Computed values

crystal  case  method  remark  result
the reaction CH3N(CH3)CH2C(CH3)O* → CH3N(CH3)CHC(CH3)O* + H* on Al/Cu-terminated η2-CuAl(001) (axes b < c < a)  -  harmonic transition-state theory on optB88-vdW//rev-vdW-DF2  the same calculation in rev-vdW-DF2 missed its lab check on barriers; a much lower path may exist  base-10 logarithm of the forward reaction rate constant in s⁻¹ at 200 °C 1.3; base-10 logarithm of the forward reaction rate constant in s⁻¹ at 300 °C 3.6; base-10 logarithm of the forward reaction rate constant in s⁻¹ at 400 °C 5.2; log10 of the site-normalized backward rate constant in s⁻¹ at unit coverages, 300 °C 3.7; reactive sticking coefficient at 300 °C (log10) 0.0
cleavage of SiH3CH3* into SiH2CH3* + H* on a tetragonal MoSi2(112) slab terminated by Si and pre-covered by 1.8 C6H6 per nm²  supercell area of 1.65 nm²  harmonic transition-state theory on r²SCAN+rVV10//rev-vdW-DF2  the same calculation in rev-vdW-DF2 missed its lab check on clean surfaces' barriers  base-10 logarithm of the forward reaction rate constant in s⁻¹ at 200 °C 6.1; base-10 logarithm of the forward reaction rate constant in s⁻¹ at 300 °C 7.0; base-10 logarithm of the forward reaction rate constant in s⁻¹ at 400 °C 7.7
Langmuir–Hinshelwood reaction of Ta(NH)Br3* with H* yielding Ta(NH)Br2* and HBr* on N-terminated epsilon-TaN(10-11)  -  harmonic transition-state theory on RPBE//rev-vdW-DF2  the path's real top is probably higher; only an estimate, as no saddle converged  200 °C forward rate constant per site at unit coverages, log10(k/s⁻¹) -0.8; 300 °C forward rate constant per site at unit coverages, log10(k/s⁻¹) 1.8; 400 °C forward rate constant per site at unit coverages, log10(k/s⁻¹) 3.6; log10 of the site-normalized backward rate constant in s⁻¹ at unit coverages, 300 °C 12.3
the reaction Si2Cl6* → 2 SiCl3* on Ni-terminated δ-Ni2Si(100) (axes b < a < c) precovered with 3.8 CO per nm²  1.05 nm² cell  harmonic transition-state theory on r²SCAN+rVV10//rev-vdW-DF2  the same calculation in rev-vdW-DF2 missed its lab check on clean surfaces' barriers; the layer rearranges into a higher form than its reference, and a lower one may exist; DFT didn't follow the whole path; may be too fast, as any rise to the separated fragments isn't counted  base-10 logarithm of the forward reaction rate constant in s⁻¹ at 200 °C -2.9; base-10 logarithm of the forward reaction rate constant in s⁻¹ at 300 °C -0.2; base-10 logarithm of the forward reaction rate constant in s⁻¹ at 400 °C 1.7; log10(sr) at 300 °C, with sr the reactive sticking coefficient without blocking by the layer -11.3